Q: What does ωB97X-D3(BJ) give for gaseous Ir(CO)3(NO)⁻ (doublet, anion of: tricarbonyl(nitrosyl)iridium)?
A: The net Hirshfeld charge on the Ir atom is -0.10 e, the Hirshfeld fragment charge of each CO ligand is -0.21 e, the Hirshfeld charge on the nitrosyl ligand is -0.28 e, the integrated spin density on the Ir atom (Hirshfeld partitioning) is -0.05, the lowest spin population on any one carbonyl ligand from Hirshfeld analysis is -0.02 and the highest integrated spin density on one carbonyl ligand (Hirshfeld partitioning) is 0.06.

Q: What does ωB97X-D3(BJ) give for gaseous Ir(SiH3)⁺ (doublet, rearranged, cation of: (silyl)iridium)?
A: The net Hirshfeld charge on the Ir atom is 0.42 e and the integrated spin density on the Ir atom (Hirshfeld partitioning) is 0.99.

Q: What does ωB97X-D3(BJ) give for gaseous IrMeCl⁺ (triplet, cation of: chloro(methyl)iridium)?
A: The net Hirshfeld charge on the Ir atom is 0.68 e, the Hirshfeld charge on the CH₃ ligand is 0.21 e, the net Hirshfeld charge on the Cl atom is 0.11 e, the integrated spin density on the Ir atom (Hirshfeld partitioning) is 1.69, the Hirshfeld spin population of the methyl group is 0.04 and the integrated spin density on the Cl atom (Hirshfeld partitioning) is 0.27.

Task: estimate the ωB97X-D3(BJ) result for gaseous Ir(chd)⁺ (singlet, cation of: (1,3-cyclohexadiene)iridium).
Answer: net Hirshfeld charge on the Ir atom 0.48 e and Hirshfeld charge on the 1,3-cyclohexadiene ligand 0.52 e

Q: What does ωB97X-D3(BJ) give for gaseous Ir(acac)2 (name: bis(acetylacetonato)iridium)?
A: The net Hirshfeld charge on the Ir atom is 0.19 e, the Hirshfeld charge on each acetylacetonato ligand is -0.10 e, the integrated spin density on the Ir atom (Hirshfeld partitioning) is 0.85 and the Hirshfeld spin population on each acetylacetonato ligand is 0.07.

Task: estimate the ωB97X-D3(BJ) result for gaseous IrO(OH) (name: hydroxooxoiridium).
Answer: net Hirshfeld charge on the Ir atom 0.21 e, Hirshfeld charge on the terminal O atom bonded to the central Ir -0.18 e and sum of Hirshfeld atomic charges over the OH ligand -0.03 e

Q: What does ωB97X-D3(BJ) give for gaseous Ir(Me-amd)2 (name: bis(N,N'-dimethylacetamidinato)iridium)?
A: The net Hirshfeld charge on the Ir atom is 0.11 e, the Hirshfeld charge on each N,N'-dimethylacetamidinato ligand is -0.06 e, the integrated spin density on the Ir atom (Hirshfeld partitioning) is 0.81 and the Hirshfeld spin population on each N,N'-dimethylacetamidinato ligand is 0.09.

Task: estimate the ωB97X-D3(BJ) result for gaseous IrCp(CO)(N2) (name: carbonyl(cyclopentadienyl)(dinitrogen)iridium).
Answer: net Hirshfeld charge on the Ir atom 0.04 e, cyclopentadienyl Hirshfeld charge q(Cp) 0.03 e, Hirshfeld charge on the CO ligand -0.08 e and Hirshfeld charge on the dinitrogen ligand 0.00 e